Computed values

CHNH* → HCN* + H* on Ru(0001)
functional: rev-vdW-DF2
remark: not checked against measurements
surface reaction energy ΔE, each adsorbate in its own cell: -0.05 eV

reaction CN* → C* + N* on Si-terminated CoSi2(111) precovered with 16.1 Si per nm², supercell area of 1.12 nm²
functional: r2SCAN+rVV10//rev-vdW-DF2
remark: not checked against measurements; the surface itself rearranges; the products may have a lower form, or attract
surface reaction energy ΔE, each adsorbate in its own cell: 1.40 eV

reaction Ru(EtCp)2* + H* → Ru(EtCp)* + EtCpH* on Ru/Si-terminated CsCl-type RuSi(110), EtCpH: 1-ethylcyclopentadiene
functional: r2SCAN+rVV10//rev-vdW-DF2
remark: this method puts whole depositions too far uphill
surface reaction energy ΔE, each adsorbate in its own cell: -1.10 eV

NH2NH* → NHNH* + H* on Rh(111)
functional: r2SCAN+rVV10//rev-vdW-DF2
remark: not checked against measurements; the slab's lower magnetic state isn't used
surface reaction energy ΔE, each adsorbate in its own cell: 0.26 eV

the reaction TiHI3* → TiI3* + H* on Al-terminated γ-TiAl(110)
functional: RPBE//rev-vdW-DF2
remark: this method puts whole depositions too far uphill
surface reaction energy ΔE, each adsorbate in its own cell: -0.04 eV

Si(100)-(2×1) slab fully Cl-capped at the dimers, one Cl per dimer atom, etch step (*Si)SiCl3 + Cl2(g) → *SiCl + SiCl4(g) (Cl2 breaking the last Si-Si back bond; once the site has reacted with 2 Cl2), 1.18 nm² supercell
functional: rev-vdW-DF2//r2SCAN+rVV10
remark: not checked against measurements; includes the strain of a crowded layer
ΔE_rxn (separated reactants → separated products): -4.13 eV

WOF* → WO* + F* on W(110)
functional: rev-vdW-DF2
remark: this method puts whole depositions too far uphill
surface reaction energy ΔE, each adsorbate in its own cell: 1.05 eV

m-HfO2(001), clean surface, etch step (*F)3(*O)2(*OH)HfF → the surface without it + HfF4(g) (HfF4 leaving; once the site has reacted with 4 HF), 1.06 nm² supercell
functional: ωB97M-V//r2SCAN+rVV10
remark: not checked against measurements; the surface is metastable, as it has a lower form
reaction energy including product desorption: 3.83 eV
product desorption energy: 2.86 eV

the reaction CH3C(CH2)CH3* → CH3C(CH)CH3* + H* on Al/Co-terminated CoAl(110)
functional: r2SCAN+rVV10//rev-vdW-DF2
remark: not checked against measurements; the slab's lower magnetic state isn't used
surface reaction energy ΔE, each adsorbate in its own cell: -0.20 eV

dissociation of adsorbed MoO2NBr into adsorbed MoO2N and Br on Mo/N-terminated β-Mo2N(001)
functional: rev-vdW-DF2
remark: this method puts whole depositions too far uphill
surface reaction energy ΔE, each adsorbate in its own cell: -0.38 eV

methylated amorphous SiO2 with 2.8 Si-CH3/nm² and 1.4 OH/nm² (model of SiOCH), reaction O-[C3H9Si]* + Si2Cl6 → O-Si(SiCl3)Cl2* + [C3H9Si]Cl at a full inhibitor layer of (dimethylamino)trimethylsilane (bound by SiMe3(NMe2) + H* → SiC3H9* + C2H7N; 0.7 per nm²), surface cell area 1.45 nm²
functional: r2SCAN+rVV10
remark: not checked against measurements; one patch of a glass that a learned potential made; the slab may have a lower form
reaction energy to the adsorbed products, relative to the separated reactants: -0.58 eV
ΔE_rxn (separated reactants → separated products): -0.34 eV

the reaction SiH2(CH3)2* → SiH(CH3)2* + H* on Cu(111)
functional: RPBE//rev-vdW-DF2
remark: not checked against measurements
surface reaction energy ΔE, each adsorbate in its own cell: -0.34 eV

the reaction CNC(CH3)NC* → CNC(CH2)NC* + H* on Co(0001)
functional: RPBE//rev-vdW-DF2
remark: not checked against measurements
surface reaction energy ΔE, each adsorbate in its own cell: 0.74 eV

reaction NbCp(CO)3* → Nb(CO)3* + (Cp)* on Si-terminated NbSi2(10-12)
functional: RPBE//rev-vdW-DF2
remark: this method puts whole depositions too far uphill; the surface itself rearranges
surface reaction energy ΔE, each adsorbate in its own cell: -0.01 eV

the reaction Ni(CH3C(O)CHC(CH2)O)(acac)* → Ni(acac)* + CH3C(O)CHC(CH2)O* on Ni/Si-terminated NiSi(111), acac: acetylacetonate
functional: rev-vdW-DF2
remark: this method puts whole depositions too far uphill; close to its periodic image, so may depend on the cell's size
surface reaction energy ΔE, each adsorbate in its own cell: -1.06 eV

the reaction MoO(CH3)F3* → MoOF3* + CH3* on Mo(110)
functional: r2SCAN+rVV10//rev-vdW-DF2
remark: this method puts whole depositions too far uphill
surface reaction energy ΔE, each adsorbate in its own cell: -0.68 eV

native oxide of tungsten, modeled as amorphous WO3 with 4.1 OH per nm², reaction O-H* + MoCl5 → O-MoCl4* + HCl at a full inhibitor layer of butylphosphonic acid (bound by BuPO3H2 + OH* → PC4H10O3* + H2O; 1.4 per nm²), surface cell area 1.46 nm²
functional: rev-vdW-DF2//r2SCAN+rVV10
remark: not checked against measurements; one patch of a glass that a learned potential made; the separated products may be too high
ΔE_rxn (separated reactants → separated products): 0.70 eV

the reaction TaBr* → Ta* + Br* on Si-terminated TaSi2(10-12)
functional: rev-vdW-DF2
remark: this method puts whole depositions too far uphill
surface reaction energy ΔE, each adsorbate in its own cell: 1.18 eV

the reaction Ti(NH3)Br* → TiBr* + NH3* on N/Ti-terminated TiN(100)
functional: rev-vdW-DF2
remark: this method puts whole depositions too far uphill
surface reaction energy ΔE, each adsorbate in its own cell: 0.37 eV

scission of surface-bound CNH2 into surface-bound NH2 and a carbon adatom on Ni(111)
functional: optB88-vdW//rev-vdW-DF2
remark: not checked against measurements
surface reaction energy ΔE, each adsorbate in its own cell: 0.63 eV

elementary step Ru(CO)2* + * → Ru(CO)* + CO* on Al-terminated RuAl(100)
functional: optB88-vdW//rev-vdW-DF2
remark: this method puts whole depositions too far uphill
surface reaction energy ΔE, each adsorbate in its own cell: 1.36 eV

C2H4* → CH2CH* + H* on Pt(111)
functional: r2SCAN+rVV10//rev-vdW-DF2
remark: not checked against measurements
surface reaction energy ΔE, each adsorbate in its own cell: -0.07 eV

the reaction SiClI* → SiCl* + I* on Si-terminated C54-TiSi2(111)
functional: r2SCAN+rVV10//rev-vdW-DF2
remark: not checked against measurements
surface reaction energy ΔE, each adsorbate in its own cell: -0.09 eV

a-SiOCN (11 at.% H, Si40O40N18C10H14 supercell), reaction Si-O + H2O → Si-OH + H-O of one molecule with one Si-O bond, scission of one 1.65 Å bond chosen for its low-lying transition state, with 2 O and 2 N around the attacked silicon and 2 Si subtending 134° at the leaving oxygen
functional: rev-vdW-DF2 on r2SCAN+rVV10 geometries
remark: the same calculation in r2SCAN+rVV10 missed its lab check on reaction energies; the glass is a bond-switching model
overall reaction energy from the free gas molecule and guest-free glass to the product (negative if downhill): -0.71 eV

splitting of adsorbed CH into adsorbed carbon and adsorbed H on Si-terminated NiSi2(111)
functional: optB88-vdW//rev-vdW-DF2
remark: not checked against measurements
surface reaction energy ΔE, each adsorbate in its own cell: 0.96 eV

Al(C2H5)3* + CuCl* → Al(C2H5)3Cl* + Cu* on θ-CuAl2(001) (Al termination)
functional: r2SCAN+rVV10//rev-vdW-DF2
remark: this method puts whole depositions too far uphill; the surface itself rearranges
surface reaction energy ΔE, each adsorbate in its own cell: 0.03 eV

amorphous Al2O3 with 7.2 OH/nm², reaction SiH3(nBu) → SiH2(nBu)* + H* (SiH3(nBu) = butylsilane), surface cell area 1.11 nm²
functional: rev-vdW-DF2//r2SCAN+rVV10
remark: not checked against measurements; one patch of a glass that a learned potential made; the product is barely a minimum; the slab has a lower form
reaction energy to the adsorbed products, relative to the separated reactants: 0.22 eV

TaNF4(ads) → TaNF3(ads) + F(ads) on ε-TaN(10-11) (N termination)
functional: RPBE//rev-vdW-DF2
remark: this method puts whole depositions too far uphill
surface reaction energy ΔE, each adsorbate in its own cell: -0.93 eV

the reaction AlH2Br* → AlHBr* + H* on Al-terminated Al3Ta(110)
functional: optB88-vdW//rev-vdW-DF2
remark: this method puts whole depositions too far uphill
surface reaction energy ΔE, each adsorbate in its own cell: 0.72 eV

the reaction Ir(C2H5)F5* → IrF5* + C2H5* on Al/Ir-terminated IrAl(110)
functional: r2SCAN+rVV10//rev-vdW-DF2
remark: this method puts whole depositions too far uphill
surface reaction energy ΔE, each adsorbate in its own cell: -0.99 eV

reaction W((CH3)3CN)(N(CH3)2)* → W(N(CH3)2)* + (CH3)3CN* on Si-terminated tetragonal WSi2(112)
functional: optB88-vdW//rev-vdW-DF2
remark: this method puts whole depositions too far uphill
surface reaction energy ΔE, each adsorbate in its own cell: 0.28 eV

Cu2O(100) with 5.6 bridging OH per nm² (a model of copper's native oxide), reaction Ru(EtCp)(NC4H4) → C11H12NRu* + H* (by C-H scission; Ru(EtCp)(NC4H4) = (ethylcyclopentadienyl)(pyrrolyl)ruthenium), 1.43 nm² cell
functional: HSE06-D3(BJ)//r2SCAN+rVV10
remark: not checked against measurements
reaction energy to the adsorbed products, relative to the separated reactants: -0.41 eV